DFT results

Al3Ir (space group P63/mmc), free-standing 0.43 nm diameter [2-1-10] nanowire, 4 atoms per repeat, as Al3Ir
functional: r2SCAN
remark: magnetic here, unlike the bulk, perhaps spuriously
average bond length change upon relaxation from the ideal cut: -3.8 %
largest center-to-center distance between atoms across the nanowire: 2.6 angstrom